According to r2SCAN+U, rutile FeO2 has a calculated density of 4.81 g cm⁻³ and an energy above the lowest-energy combination of other phases of 144 meV per atom.
At the GGA-PBE level, NiAs-type NbS shows a magnetization M of 0.00 μ_B/atom.
According to r²SCAN, ThIrSi [I41md] has a mean atomic volume of 21.0 Å³ per atom.
At the GGA-PBEsol level, reedmergnerite (BNaO8Si3) shows a magnetization M of 0.00 μ_B/atom.
At the r²SCAN level, B4IrOs3 [Pmm2] shows a formation energy from the elements of -0.24 eV/atom.
At the r²SCAN level, BaGaSnH [P3m1] shows a calculated density of 5.59 g cm⁻³, an energy above the lowest-energy combination of other phases of -16 meV per atom and a cohesive energy of 3.24 eV/atom.
At the r²SCAN level, an interstitial hydrogen atom (H_{i}) in Cu4MgY [F-43m] shows a binding energy of an extra hydrogen atom to the host lattice of -0.05 eV, a relaxation volume Ω_rel of an interstitial hydrogen atom of 3.0 Å³ and a change in total magnetic moment of the cell on adding one H atom of 0.00 μ_B.
According to HSE, Cl6CoIr [C2/c] has a theoretical energy gap of 2.41 eV.